Computed values

Q: What does PBE give for Cu₂Sc (#139) (pressurized to 10 GPa)?
A: The mean atomic volume is 14.0 Å³/atom.